1. BaLaCuSe2S (space group Cmcm): r2SCAN+rVV10 field gradient Vzz (Ba) 2.52 ×10²¹ V/m², field gradient's asymmetry (Ba) 0.53, quadrupole coupling size (Ba) 14.4 MHz, highest NQR line (Ba) 7.51 MHz, field gradient Vzz (La) -3.97 ×10²¹ V/m², field gradient's asymmetry (La) 0.65